| compound | symmetry | method | remark | result |
|---|---|---|---|---|
| CuAlOSe | No. 14 | DFT (r2SCAN) | - | calculated band gap 1.44 eV |
| ScNi₃Si₂ | No. 12 | DFT (r2SCAN) | the magnetic order is undecided | net magnetic moment 0.04 μB per atom |
| ZrFe3Ge2 | P6/mmm | DFT (r2SCAN) | - | bulk modulus 149 GPa |
| Ni₄₇Ge₁₆Si | No. 139 | DFT (r2SCAN) | - | bulk modulus 213 GPa |
| stannite Cu₂MgSnS₄ | - | DFT (r2SCAN) | - | bulk modulus 71 GPa |
| (1 1 1)-oriented GdIr₂B₂ surface | No. 70 | RPBE | - | adsorption energy of OH by RPBE -1.30 eV; adsorption energy of OOH by RPBE 2.01 eV; adsorption energy of OH less that of OOH by RPBE -3.303 eV |
| Ag2CdSnTe3S | Cm | HSE06 with spin-orbit coupling where it matters, averaged at 300 K, over all directions | - | mean hole mass in HSE06 0.38 mₑ |
| NbCd₈Zn₇Si₁₆P₃₂ | No. 82 | DFT (r2SCAN) | - | largest atomic moment 1.24 μB; magnetisation 0.03 T |
| Ga₂AlSb₃ | No. 119 | an optimally tuned hybrid with spin-orbit coupling | - | calculated band gap 0.95 eV |
| ScAl₃C₃ | No. 194 | DFT (r2SCAN) | - | bulk modulus 177 GPa |
| (1 1 2̄)-oriented Ho₂Al₃Si₂ surface | No. 12 | DFT (r2SCAN) | - | work function 3.87 eV |
| L12 ScAl₃ | - | DFT (r2SCAN) | - | surface energy of the lowest termination of the easiest face 1.36 J/m²; work function of the lowest termination of the easiest face 4.39 eV |
| TaMoC | No. 12 | DFT (r2SCAN) | - | shear modulus 151 GPa; Young's modulus 383 GPa |
| K5CuSb2 | R-3m | DFT (r2SCAN) | - | bulk modulus 17 GPa |
| Li₂SrSnTe₄ | No. 121 | hybrid DFT (HSE06) | - | calculated least direct gap 1.15 eV |
| Ca₂H₃Br | No. 164 | DFT (r2SCAN) | - | calculated least direct gap 2.54 eV |